Simulation summary

Task: estimate the HSE06-D3(BJ)//r2SCAN+rVV10 with a ωB97M-V cluster correction result for the etch step (*Si)2(*SiH)SiF + HF(g) → (*Si)2SiF2 + *SiH2 (HF breaking the Si-Si dimer bond; biaxially strained by +2%) on H-terminated Si(100)-(2×1) (one H per dimer atom) (in-plane cell area of 1.23 nm²) (remark: not checked against measurements).
Answer: initial-state adsorption energy Ead (negative for binding) -0.34 eV and product energy minus the sum of the isolated reactant energies -1.66 eV

Q: What does HSE06-D3(BJ)//r2SCAN+rVV10 with a CCSD(T) cluster correction give for the etch step (*Ge)(*GeH)(*Si)Si(OH) + HBr(g) → (*Ge)(*GeH)(*Si)SiBr + H2O(g) (HBr replacing OH) on (OH + H)/Si₀.₅Ge₀.₅(100) (one Si–OH and one Ge–H per dimer, alternate sides of the row) (scission of the 1.66 Å bond at the Si center initially coordinated by one O (1.66 Å), one Si (2.36 Å) and two Ge (2.40, 2.47 Å), 1.22 nm² cell) (remark: not checked against measurements; one random arrangement of the alloy)?
A: The initial-state adsorption energy Ead (negative for binding) is -0.41 eV, the energy of the separated products relative to the separated reactants is -0.35 eV, the ΔE (separated reactants → adsorbed products) is -0.70 eV and the desorption energy of the gas-phase product is 0.35 eV.

Task: estimate the rev-vdW-DF2//r2SCAN+rVV10 result for the reaction O-HfCl3* + glycol → O-HfCl2(OCH2CH2OH)* + HCl (co-reactant's ligand exchange; following O-H* + HfCl4 → O-HfCl3* + HCl; the grafted Hf is bonded to one O and one OH of the surface) on α-cristobalite SiO₂(101) with 4.9 single Si-OH groups per nm² (surface supercell of 1.63 nm²) (remark: not checked against measurements).
Answer: pre-reaction adsorption energy, negative when bound -1.44 eV, overall reaction energy, from separated reactants to separated products -0.41 eV, best-site reaction energy including product desorption, from separated reactants to separated products (best of the sites found) -0.63 eV, ΔE_rxn from the separated reactants to the adsorbed products, prior to desorption -0.84 eV and desorption energy of the gaseous product 0.43 eV

Q: What does HSE06-D3(BJ)//r2SCAN+rVV10 with a CCSD(T) cluster correction give for the etch step (*N)2(*NH)Si(OCH3) + H2O(g) → (*N)2Si(OCH3)(OH)···*NH2 (H2O adding across the Si-N back bond (to *NH)) on β-Si₃N₄(0001) with a mixed termination of 6.0 NH₂ nm⁻² and 6.0 NH nm⁻² (in-plane cell area of 1.50 nm²) (remark: not checked against measurements)?
A: The initial-state adsorption energy Ead (negative for binding) is -0.45 eV and the product energy minus the sum of the isolated reactant energies is 0.92 eV.

Q: What does HSE06-D3(BJ)//r2SCAN+rVV10 give for the reaction B2H6(g) → BH3* + BH3(g) (dissociative adsorption; one BH3 stays on the Si atom) at the two atoms of one dimer (bare Si and bare P) on otherwise H-terminated Si(001)-(2×1) (surface supercell of 2.36 nm²) (remark: not checked against measurements)?
A: The pre-reaction adsorption energy, negative when bound is -0.30 eV, the overall reaction energy, from separated reactants to separated products is 1.19 eV and the best-site reaction energy including product desorption, from separated reactants to separated products (best of the sites found) is 0.74 eV.

Q: What does ωB97M-V//r2SCAN+rVV10 give for the reaction N-AlCl2* + N2H4 → N-AlCl(NHNH2)* + HCl (co-reactant's ligand exchange; following N-H* + AlCl3 → N-AlCl2* + HCl; the grafted Al is bonded to one N and two NH2 of the surface) on AlN(10-10), with one NH2 on each top Al and one H on each top N (0.93 nm² cell) (remark: not checked against measurements)?
A: The pre-reaction adsorption energy, negative when bound is -0.65 eV, the overall reaction energy, from separated reactants to separated products is 1.27 eV, the best-site reaction energy including product desorption, from separated reactants to separated products (best of the sites found) is 0.94 eV, the ΔE_rxn from the separated reactants to the adsorbed products, prior to desorption is 0.18 eV and the desorption energy of the gaseous product is 1.09 eV.

Task: estimate the RPBE//r2SCAN+rVV10 result for the reaction SiH3Cl(g) → SiH2Cl* + H* (dissociative adsorption) at two bonded surface atoms (bare Ge and bare Ge) on otherwise hydrogen-terminated Ge(110) surface (surface supercell of 1.36 nm²) (remark: not checked against measurements).
Answer: pre-reaction adsorption energy, negative when bound 0.20 eV and reaction energy with the separated reactants as the zero of energy, to the product -0.74 eV

Task: estimate the rev-vdW-DF2//r2SCAN+rVV10 result for the reaction O-AlMe2* + O3 → O-AlMe(OOOMe)* (oxidant's insertion; following O-H* + AlMe3 → O-AlMe2* + CH4; the grafted Al is bonded to one O and one OH of the surface) on hydroxylated α-Al₂O₃ substrate, (0001) face, bridging OH site density 15.3 nm⁻² (surface supercell of 1.37 nm²) (remark: not checked against measurements; its electronic state is in doubt; the surface has already gained unpaired spins).
Answer: pre-reaction adsorption energy, negative when bound -1.12 eV

Task: estimate the r2SCAN+rVV10 result for the reaction SiH3CH3(g) → SiH2CH3* + H* (dissociative adsorption; SiH2CH3 goes to the C atom and H to the Si atom) at an atom of a step's edge and a top atom bonded to it (bare Si and bare C) on stepped 4H-SiC(0001̄) surface with bilayer steps, H-terminated except at the reaction site (surface supercell of 2.62 nm²) (remark: not checked against measurements).
Answer: pre-reaction adsorption energy, negative when bound -0.49 eV and reaction energy with the separated reactants as the zero of energy, to the product -3.16 eV

Q: What does rev-vdW-DF2//r2SCAN+rVV10 give for the etch step NF3(g) → F (on 1 W) + NF2 (on 1 W) (NF3 breaking its N-F bond) on bare W(110) (1.13 nm² cell) (remark: not checked against measurements)?
A: The binding energy of the reactant on the surface before reaction (negative if bound) is -0.38 eV and the reaction energy with the separated reactants as the zero of energy is -3.92 eV.

Q: What does ωB97M-V//r2SCAN+rVV10 give for the reaction SiH4(g) → SiH3* + H* (dissociative adsorption; SiH3 goes to the N atom and H to the Ga atom) at two bonded surface atoms (bare Ga and bare N) on clean (101̄0) face of GaN (surface supercell of 1.32 nm²) (remark: not checked against measurements)?
A: The pre-reaction adsorption energy, negative when bound is -0.49 eV and the reaction energy with the separated reactants as the zero of energy, to the product is -2.60 eV.

Task: estimate the r2SCAN+rVV10 result for the ligand transfer F* + AlCl(CH3)2 → Cl* + AlF(CH3)2, which hands Cl to a top Hf atom (originally bonded to 5 F and 3 O; already with 1 Cl in place of as many F) on fluorinated (1̄11)-oriented slab of monoclinic HfO₂ with 18.3 × 10¹⁴ fluorine atoms per cm² (cell area 1.31 nm²) (remark: not checked against measurements; the starting surface has a lower form; the surface is metastable, as it has a lower form).
Answer: binding energy of the reactant on the surface before reaction (negative if bound) -1.45 eV and ΔE_rxn (separated reactants → adsorbed products, before desorption) -0.86 eV